Simulation summary

formula  symmetry  system  method  vertical shift from the bulk lattice site (positive towards the vacuum) [angstrom]  in-plane displacement from the bulk position [angstrom]  Bader effective charge Q [e]  nearest C–Ti separation [angstrom]
TiC  Fm-3m  (100) surface, 17.3 Å slab, relaxed in the 1×1 cell, cut between atomic planes 2.16 Å apart, with Ti and C outermost on both sides, for the outermost C atom  r2SCAN  0.02  0.00  -1.72  2.166